Calculated properties

VNbO4 (C2/m) / HSE / net magnetic moment μ: 0.33 μ_B/atom
Ag₉GaIn₂ (P4/mmm), neutral In vacancy, 24-atom cell / GGA-PBEsol / electronic density of states near the Fermi level (within about 0.4 eV): 0.311 states/eV per atom
Al₂O₅Sn (Cmcm), Sb substitutional on Sn, 1 in 6 / r2SCAN+rVV10 / net μ_spin per cell: 0.999 Bohr magnetons / max. atomic spin moment ms: 0.178 Bohr magnetons
MnMoNbTa (P4mm), Fe substitutional on Mn, 1 in 8 / GGA-PBEsol / substitutional energy: 0.14 eV
CaMg2Cu4 (I4/mmm), (100) surface, 16.4 Å film / LDA / electronic density of states near the Fermi level (within about 0.2 eV): 0.386 states/eV per atom
CoPdPt₇ (Fmm2) / r²SCAN / electronic density of states near the Fermi level (within about 0.4 eV): 0.993 states/eV per atom / electron spin polarization in an energy window around EF: -15.22 % / max. atomic spin moment ms: 2.306 Bohr magnetons
Zn2SeTe (Cm), (010) surface, 4.1 Å film / HISS / calculated energy band gap: 3.65 eV [experiment: bulk ZnSe0.5Te0.5 (alloy, F-43m): band gap 2.12 eV]
TiSn3S2Se6 (P3m1) / r2SCANh / calculated widest DOS gap near the Fermi level EF: 0.808 eV / calculated ε(lowest unoccupied) − ε(highest occupied): 0.808 eV
AsPdRh(100) surface (P4/nmm), 5.8 Å film / HISS (remark: doubtful: it includes the strain energy of another functional's geometry) / surface energy γ: 1.49 J/m2
TiTaNb2N4 (P4mm), neutral Nb-on-Ti antisite, 32-atom cell, from the pure elements / r²SCAN / E_form: 1.33 eV
V2RhC (R3m), (11-20) surface, 4.3 Å film / r²SCAN / electron work function: 4.17 eV
In₃Rh₂Sc₃ (P6̄2m) / r2SCAN+SOC / electronic density of states near the Fermi level (within about 0.4 eV): 0.582 states/eV per atom
Ca6Pd5 (C2/m), Au substituting for Pd (site 1 of 3), 1 in 15 / HSE / substitutional energy: 0.03 eV
Fe₃Hf₂Mn (R3̄m) / r²SCAN / electronic density of states near the Fermi level (within about 0.4 eV): 0.501 states/eV per atom / electron spin polarization in an energy window around EF: 9.83 % / max. atomic spin moment ms: 2.770 Bohr magnetons
PoSbBr (P3m1), Ta substituting for Po, 1 in 9 / TASK / calculated widest DOS gap near the Fermi level EF: 0.421 eV / calculated ε(lowest unoccupied) − ε(highest occupied): 0.000 eV
As₃GeIr₄La₂ (P4̄m2), neutral Ge antisite on the As site (5-fold site), 30-atom cell / r²SCAN / mean radial shift ⟨Δr⟩ of the defect's first neighbours (negative if inward): 0.015 Å / max. displacement of host atoms: 0.022 Å